According to PET-MAD-S 1.6 (machine-learned potential), the (10-11) surface of RaCd2Sb2 [P-3m1] (11.1 Å film) has a surface energy of 0.36 J m⁻².